clean Pt(111) surface, reaction Ru(tmm)(CO)3 → Ru(tmm)(CO)2* + CO* (Ru(tmm)(CO)3 = tricarbonyl(trimethylenemethane)ruthenium) at a full inhibitor layer of aniline (bound by aniline → aniline*; 1.8 per nm²), 1.67 nm² supercell by r2SCAN+rVV10 (remark: the inhibitors move aside, over an unknown barrier) -> qB(reacting Pt, TS) from Bader charge analysis -0.01 e, qB(reacting Ru, TS) from Bader charge analysis 0.75 e, qB(reacting C, TS) from Bader charge analysis 0.77 e
phenol adsorbed on β-Si3N4(0001) with 6.0 NH2 and 6.0 NH per nm², adsorbed as the whole molecule, 0.67 per square nanometre by HSE06-D3//r2SCAN+rVV10 (remark: not checked against measurements) -> adsorption energy (negative if bound) -0.82 eV
silicon, H in an interstitial position, charge -1, defect conc. 1E20 cm-3, w/o free-carrier scattering by r2SCAN + T-matrix and Boltzmann transport (remark: this method missed its lab check on dopants that give free carriers) -> κ_lat at room temperature with defect-induced IFC changes alone (defect mass set to zero) 125 W m⁻¹ K⁻¹
germanium, Mg in an interstitial position, q = +2, defect density 1×10²⁰ cm⁻³, RTA at 300 K, without phonon-carrier scattering by HSE06 (partly with r2SCAN force constants) + T-matrix and Boltzmann transport (remark: the same calculation in r2SCAN missed its lab check on dopants that give free carriers) -> phonon frequency at 50% thermal conductivity accumulation 1.2 THz, phonon mean free path at 50% cumulative thermal conductivity 780 nm
an isolated pair of neutral Pd and Ba atoms, lowest electronic state found, head-on collision, by centre-of-mass energy by scalar-relativistic Hartree-Fock (remark: not checked against measurements) -> minimum interatomic separation R_min in a collision at 1000 eV 0.727 Å, minimum interatomic separation R_min in a collision at 3000 eV 0.525 Å
Ni–ligand bond scission in Ni(CH3NC(CH2)NCH3)* forming Ni* and CH3NC(CH2)NCH3* on NiSi2(111) with Si termination by harmonic transition-state theory on r2SCAN+rVV10//rev-vdW-DF2 (remark: the same calculation in rev-vdW-DF2 missed its lab check on barriers) -> log10 kf(200 °C) in s⁻¹ 2.9, log10 kf(300 °C) in s⁻¹ 4.6, log10 kf(400 °C) in s⁻¹ 5.8, 300 °C reverse rate constant per site at unit coverages, log10(k/s⁻¹) 1.4
BHCl adsorbed on Ru(0001) by r2SCAN+rVV10//rev-vdW-DF2 (remark: the same calculation in rev-vdW-DF2 missed its lab check) -> reaction energy to form it from the gases BH3, HCl and H2 -3.24 eV
amorphous Ga-Zn oxide (Ga:Zn = 1:2), O atom (neighbours Ga at 1.86 Å (which has 4 O), Zn at 1.91 Å (4 O), Zn at 1.93 Å (4 O); 2.41 Å from the defect) at interstitial H (charge -1; as H on metal; nearest metals Zn at 1.6 Å, Zn at 1.6 Å, Zn at 2.6 Å, Zn at 2.8 Å and Zn at 3.5 Å) by LAK ΔSCF on r2SCAN geometries (remark: not checked against measurements; a learned potential made the glass; usually not the lowest form at this charge; includes a lasting rearrangement of the glass; without the cell's charged background, about 0.2 eV higher per unit of positive charge) -> ΔEB(O 1s) with respect to the pristine-film O average -0.15 eV
AlSb (F-43m), In on Al's site, neutral, 1e20 defects/cm³ by r2SCAN + T-matrix and Boltzmann transport (remark: this method missed its lab check) -> LTC at room temperature with a 20 nm boundary MFP 5.10 W m⁻¹ K⁻¹, LTC at room temperature with a 100 nm boundary MFP 11.4 W m⁻¹ K⁻¹, LTC at room temperature with a 1000 nm boundary MFP 21.3 W m⁻¹ K⁻¹
rhodium, vacancy-assisted diffusion of substitutional Ge on Rh sites, path: the lowest for long-range travel by PBEsol (remark: this method missed its lab check) -> minimum eigenvalue of ΔPij = Pij(saddle) − ⟨Pij(ground state)⟩, averaged over orientations, P being the elastic dipole tensor (positive for expansion) -0.1 eV, middle eigenvalue of ΔP = P_saddle − ⟨P_ground state⟩, with ⟨ ⟩ the average over orientations (positive for lattice expansion) 1.5 eV, ΔP_max, largest principal elastic dipole of the transition state after subtracting the orientation-averaged ground-state dipole (positive for dilatation of the crystal) 11.5 eV
fcc Ir(111) under a thin melt-quenched Si3N4 layer, layer of 48 atoms per nm², mean of 2 samples, 102 Å² surface cell by LAK + Boltzmann transport (remark: the same calculation in r2SCAN missed its lab check; a learned potential made the layer) -> non-specularity 1 − p of electron scattering (0 if specular) 0.813, one surface's contribution to (ρ − ρ0)d in a thick film 4.81 μΩ cm nm
InGaZnO4 in the amorphous phase, Zn atom (bonded to 5 O at 1.93 to 2.22 Å), defect-free, melt-quenched sample 8 by r2SCAN with semicore states (remark: such values missed their lab check; a learned potential made the glass) -> ⁶⁷Zn quadrupolar coupling constant C_Q -24.8 MHz
4H-silicon carbide, Sc substituting for C, polytype 4H, h site, charge q = +1, relaxed off-site into a configuration resembling Sc_i–V_C, free-carrier scattering omitted, defect density 1e20/cm³, temperature 300 K, relaxation-time approx. by HSE06 (partly with r2SCAN force constants) + T-matrix and Boltzmann transport (remark: the same calculation in r2SCAN missed its lab check on dopants that give free carriers; the defect's scattering is probably a little low; from a small supercell, whose images affect the defect strongly) -> phonon frequency at 50% thermal conductivity accumulation 2.4 THz, phonon mean free path at 50% cumulative thermal conductivity 2000 nm
W (Pm-3n), Cu migration by the vacancy mechanism, on W's site, paired with a vacancy of W by r2SCAN -> copper Bader net charge in the minimum-energy state -0.51 e, magnetic moment of Cu in the lowest-energy state 0.0 μ_B, defect relaxation volume in the ground state -11.0 Å3, minimum Cu-W distance in the ground state 2.74 Å
zirconium nitride (No. 225), vacancy-assisted Si migration, substitutional on the Zr site, paired with V_Zr by r2SCAN (remark: not checked against measurements; activation energies built on it missed their lab check) -> migration barrier in all three dimensions 3.86 eV, peak energy of the highest impurity–vacancy exchange step, measured from the most strongly bound impurity–vacancy pair 1.17 eV
the gas-phase dissociative electron attachment e⁻ + AlMe2(iBu) → AlMe2⁻ + iBu by B2GP-PLYP-D3(BJ)//ωB97X-D3(BJ) (remark: not checked against measurements) -> thermochemical threshold at 0 K 2.50 eV
Sc3RhC4 (No. 71), r2SCAN-relaxed structure, a < b < c by PBEsol (remark: the lattice has imaginary phonons at 295 K in one or more functionals) -> areal ballistic conductance for transport normal to the (111) plane 0.515 ×10¹⁵ S/m²
amorphous MoO3 with 4.1 OH per nm² (a model of molybdenum's native oxide), reaction [C4H9S]* + Hf(NMe2)4 → NMe2* + [C4H9S]Hf(NMe2)3 (Hf(NMe2)4 = tetrakis(dimethylamido)hafnium) at a full inhibitor layer of butanethiol (bound by BuSH + OH* → C4H9S* + H2O; 4.1 per nm²), less one molecule per cell,, 1.46 nm² cell by optB88-vdW//r2SCAN+rVV10 (remark: not checked against measurements; one patch of a glass that a learned potential made) -> energy of the separated products relative to the separated reactants 0.89 eV
H2SO4-assisted Si(NHSiH3)3-NH2 + H2O reaction (aqueous Si–N cleavage, silicon nitride cluster model), associative alternative to the most favorable pathway found, 1 M etchant as a preformed complex, 3 added explicit waters by ωB97M-V/C-PCM//B3LYP-D4 (remark: this method missed its lab check; ωB97M-V's Si-N barriers are far below those from measured etch rates) -> maximum Gibbs energy rise from the reactants or any minimum to a later transition state at 25 °C 60.3 kJ/mol
one chlorine atom introduced into the amorphous Ti42Si8N50 structure, in one cell, at the highest saddle of the easiest endless path, with nearby atoms Si 2.16, Ti 2.23, Si 2.37, Ti 2.43, Ti 2.54 Å away, without zero-point energy by RPBE on rescaled r2SCAN geometries (remark: not checked against measurements; a site's energy may be too low, if the glass itself settled; a most stable site has a host atom moved to another place, and a lower one may have been missed; for H in metallic glasses such barriers are mostly above the measured ones; a learned potential made the glass) -> Ea for diffusion 3.63 eV
gas-phase reaction Zr(N(CH3)2)4 + cyclo[NHSiH2NHSiH2] → Zr(cyclo[NSiH2NHSiH2])(N(CH3)2)3 + HN(CH3)2, second reactant: a molecular model of a silazane ring of two Si; surface modeled: silicon nitride by transition-state theory with Eckart tunneling on r2SCAN-D4//ωB97X-D3(BJ) (remark: not checked against measurements; a structure keeps a stray imaginary mode; overstated, as the saddle lies below the reactants) -> log10 k_HPL at 100 °C (k in cm³/molecule/s) -15.1, log10 k_HPL at 200 °C (k in cm³/molecule/s) -15.2, log10 k_HPL at 300 °C (k in cm³/molecule/s) -15.2, log10 k_HPL at 400 °C (k in cm³/molecule/s) -15.2
Pca2_1 HfO2:(Gd,Sc) with 6.25% Gd and 6.25% Sc on the cation sublattice and 3.12% charge-compensating V_O on the O sublattice, unstressed, one Hf28Gd2Sc2O62 SQS, +P to −P along the lowest unconstrained path located, 32 f.u. switched by HSE06 on r2SCAN+rVV10 geometries (remark: not checked against measurements) -> ferroelectric switching barrier 36.2 meV per formula unit
polar o-phase (Pca21) HfO2 (011) film with 4 layers of metal ions and vacuum on both sides, polar axis along c, 3 H2O adsorbed on each surface and 1 H⁺ transferred from the positive to the negative surface per 37 Å² cell by r2SCAN+rVV10 (remark: not checked against measurements; some molecules are loosely bound and turn easily; sensitive to the arrangement of H; the k-mesh can miss a band edge) -> bulk-referenced electron affinity (positive polarization face) 1.61 eV, electron affinity from the bulk CBM at the negative polar surface 1.74 eV
bare Ru(0001) versus methylated amorphous SiO2 (a model of SiOCH), with 2.8 Si-CH3 and 1.4 OH per nm², initial uptake of bis(ethylcyclopentadienyl)ruthenium after the inhibitor aniline (100 Pa; a layer with a one-molecule gap in each cell wherever it stays), P_prec = 10 Pa by transition-state theory on rev-vdW-DF2//r2SCAN+rVV10 (no better than guessing on published processes) (remark: this method missed its lab check on sticking probabilities; first steps on ideal surfaces, not a film's selectivity; one patch of a glass that a learned potential made; the limits are for a further step that takes 1 s or no time; the slab may have a lower form; this approach missed its lab check on selectivity; uptake on Ru(0001) may be too high; uptake on SiOCH is rough) -> lower bound on the orders of magnitude by which uptake is faster on Ru(0001) than on SiOCH at 150 °C 19.1, upper bound on log10 of the uptake-rate ratio, Ru(0001) to SiOCH, at 150 °C 22.0